Simulation summary

| Formula | Symmetry | Case | Functional | Result |
|---|---|---|---|---|
| LuWO4 | P2/c | +2.4% equibiaxial strain in (010) | DFT-r2SCAN | maximum distance from Lu to its first-shell neighbors 2.317 Å; perpendicular strain ε_⊥ along the (010) normal -2.822 % |
| YLu3Zr2P6 | Amm2 | -0.75% biaxial strain in the (010) plane | DFT-r2SCAN | maximum distance from Lu to its first-shell neighbors 2.749 Å; perpendicular strain ε_⊥ along the (010) normal 0.177 % |
| LaLuAg2Cu2Zn6 | Imm2 | - | DFT-r2SCAN | maximum distance from Lu to its first-shell neighbors 2.997 Å |